[LAK on r2SCAN geometries] amorphous InGaZnO4, O atom (bonded to 2 In and 2 Zn; 3.91 Å from the defect) at an O vacancy (charge 0; the missing O was bonded to 2 In and 1 Ga; nearest metals In at 1.9 Å, In at 1.9 Å, Ga at 3.0 Å, In at 3.1 Å and Ga at 3.5 Å) (remark: such values missed their lab check; a learned potential made the glass): ¹⁷O NMR quadrupolar coupling parameter C_Q = 1.96 MHz